DFT results

| crystal | symmetry | functional | DOS within ~0.4 eV of EF [states/eV per atom] |
|---|---|---|---|
| Fe1 Sn2 Zr6 | P-62m, #189 | r2SCAN | 0.967 |
| Ba3 In1 O1 | R-3m, #166 | r2SCAN+SOC | 0.741 |